r2SCAN+rVV10 predicts that Ge3LaOs (No. 107) has a ρ of 9.11 g/cc, a ΔE vs. competing phases of -57 meV per atom, an energy of cohesion of 5.57 eV per atom and a density of states at the Fermi level of 0.38 per eV per atom.

r²SCAN predicts that MnCo6Ni (Fm-3m) has a ρ of 8.63 g/cc, a ΔE vs. competing phases of 87 meV per atom, an energy of cohesion of 4.50 eV per atom and a density of states at the Fermi level of 0.48 per eV per atom.

GGA-PBEsol predicts that antifluorite Be2Si has a ρ of 2.10 g/cc, a ΔE vs. competing phases of 229 meV per atom and a density of states at the Fermi level of 0.14 per eV per atom.

r2SCAN+rVV10 predicts that CsCu2Br3 (Cmcm) has a ρ of 4.95 g/cc, a ΔE vs. competing phases of 1 meV per atom and an energy of cohesion of 3.18 eV per atom.

r2SCAN+rVV10 gives IrPSe (No. 198) a ρ of 10.21 g/cc, a ΔE vs. competing phases of 17 meV per atom and an energy of cohesion of 5.36 eV per atom. In experiments on it, the density is 10.3 g/cm³ (pyrite type, 298 K, ordered, X-ray density).

r²SCAN predicts that ZnSb2O4 (P42/mbc) has a ρ of 5.68 g/cc, a ΔE vs. competing phases of -8 meV per atom and an energy of cohesion of 4.04 eV per atom.

r²SCAN predicts that BF4K7Pd6Se12 (No. 160) has a ρ of 4.41 g/cc, a ΔE vs. competing phases of 52 meV per atom and an energy of cohesion of 3.60 eV per atom.

r²SCAN gives Cu2In3Sn (No. 42) a ρ of 8.29 g/cc, a ΔE vs. competing phases of 69 meV per atom, an energy of cohesion of 3.03 eV per atom and a density of states at the Fermi level of 0.29 per eV per atom.

r²SCAN predicts that perovskite strontium ferrate(IV) has a ρ of 5.66 g/cc, a ΔE vs. competing phases of -16 meV per atom, an energy of cohesion of 5.28 eV per atom and a density of states at the Fermi level of 0.17 per eV per atom. Experimentally, it has a density of 5.488 g/cm³ (perovskite, from unit-cell volume).

optB86b-vdW predicts that HfK2Pt3S6 (No. 166) has a ρ of 6.37 g/cc and a ΔE vs. competing phases of 41 meV per atom.

r²SCAN gives F3NSc2 (No. 166) a ρ of 3.89 g/cc, a ΔE vs. competing phases of 232 meV per atom and an energy of cohesion of 5.91 eV per atom.

optB86b-vdW gives K2PdPt3S6 (No. 166) a ρ of 5.88 g/cc and a ΔE vs. competing phases of 25 meV per atom.

GGA-PBEsol predicts that C54 titanium digermanide (No. 70) has a ρ of 6.90 g/cc, a ΔE vs. competing phases of -60 meV per atom and a density of states at the Fermi level of 0.36 per eV per atom. When it is measured, the density is 6.69 g/cm³ (TiSi2 type, X-ray).

r2SCAN+rVV10 predicts that CdBeTe2 (I-42d) has a ρ of 5.63 g/cc, a ΔE vs. competing phases of 18 meV per atom and an energy of cohesion of 3.03 eV per atom.

r2SCAN+rVV10 gives CsBi (P21/c) a ρ of 5.89 g/cc, a ΔE vs. competing phases of -43 meV per atom and an energy of cohesion of 2.20 eV per atom.

r²SCAN gives CsO3Sb (No. 148) a ρ of 5.04 g/cc, a ΔE vs. competing phases of -10 meV per atom and an energy of cohesion of 4.03 eV per atom.

GGA-PBEsol gives Nb3OTi (No. 129) a ρ of 7.89 g/cc, a ΔE vs. competing phases of 134 meV per atom and a density of states at the Fermi level of 0.90 per eV per atom.

GGA-PBEsol gives AsCNb3 (No. 63) a ρ of 8.37 g/cc, a ΔE vs. competing phases of -10 meV per atom and a density of states at the Fermi level of 0.49 per eV per atom.

r²SCAN predicts that lithia (No. 136) has a ρ of 1.77 g/cc, a ΔE vs. competing phases of 73 meV per atom and an energy of cohesion of 3.91 eV per atom. Experimentally, Li2O (Fm-3m) has a density of 2013 kg/m³ (298 K) and a cohesive energy of 4.033 eV per atom.

r2SCAN+rVV10 predicts that CuIn2NaTe4 (No. 121) has a ρ of 5.16 g/cc, a ΔE vs. competing phases of 53 meV per atom and an energy of cohesion of 3.05 eV per atom.

r²SCAN predicts that As2Cs2O16SnTiW2 (No. 143) has a ρ of 4.61 g/cc, a ΔE vs. competing phases of 41 meV per atom and an energy of cohesion of 5.30 eV per atom.

r²SCAN predicts that CsTi2SbO6 (P-3) has a ρ of 4.17 g/cc, a ΔE vs. competing phases of 47 meV per atom and an energy of cohesion of 5.58 eV per atom.

r2SCAN+rVV10 gives CsO6Sb2 (No. 227) a ρ of 5.71 g/cc, a ΔE vs. competing phases of 86 meV per atom, an energy of cohesion of 4.18 eV per atom and a density of states at the Fermi level of 0.23 per eV per atom.

r2SCAN+D4 predicts that ordered GeSe0.5S0.5 (No. 11) has a ρ of 4.71 g/cc and a ΔE vs. competing phases of 23 meV per atom.

r²SCAN gives Li2NdAgBi (P4/nmm) a ρ of 7.12 g/cc and a density of states at the Fermi level of 0.422 per eV per atom.

r2SCAN+D4 predicts that ZrAt2 (P63/mmc) has a ρ of 8.30 g/cc and a ΔE vs. competing phases of 56 meV per atom.

r²SCAN gives LaNiN (P42/mmc) a ρ of 7.12 g/cc, a ΔE vs. competing phases of 89 meV per atom, an energy of cohesion of 5.41 eV per atom and a density of states at the Fermi level of 0.33 per eV per atom.

r2SCAN+rVV10 gives CsZnInTe3 (C2/c) a ρ of 5.12 g/cc, a ΔE vs. competing phases of 3 meV per atom and an energy of cohesion of 2.89 eV per atom.

r2SCAN+rVV10 gives HfTaTe (No. 129) (non-spin-polarized) a ρ of 11.78 g/cc, an energy of cohesion of 6.36 eV per atom and a density of states at the Fermi level of 0.569 per eV per atom.

r²SCAN predicts that HfO6Ti5 (No. 189) has a ρ of 6.72 g/cc, a ΔE vs. competing phases of 61 meV per atom, an energy of cohesion of 6.69 eV per atom and a density of states at the Fermi level of 0.08 per eV per atom.

rev-vdW-DF2 predicts that cryptohalite (ammonium silicofluoride) (No. 225) has a ρ of 2.16 g/cc. In the lab, it shows a density of 2 g/cm³ (cryptohalite, from X-ray cell).

r²SCAN gives IrMg2Zr (No. 225) a ρ of 7.93 g/cc, a ΔE vs. competing phases of 365 meV per atom, an energy of cohesion of 4.20 eV per atom and a density of states at the Fermi level of 0.50 per eV per atom.